Computed values

[vdW-DF-C09] TlLiCu2Br4 in I222 (remark: without LO-TO splitting): highest zone-center phonon frequency = 310 cm-1
[DFT (r2SCAN)] cubic ZnHg3Te4 in P-43m (remark: without LO-TO splitting): highest zone-center phonon frequency = 160 cm-1
[DFT (PBEsol)] triclinic CsRbHOCl in P1, +1.5% (001) biaxial strain (remark: without LO-TO splitting): highest zone-center phonon frequency = 3653 cm-1
[DFT (PBEsol)] Heusler TiCo2Sn (remark: without LO-TO splitting): highest zone-center phonon frequency = 229 cm-1